Calculated properties

ZrTiI5Br (Cm) was studied in DFT-LDA (remark: doubtful: it includes the strain energy of another functional's geometry), where its Zr2I5Br–Ti2I5Br mixing energy (Amm2 endmembers as reference) equals -5.009 meV per atom.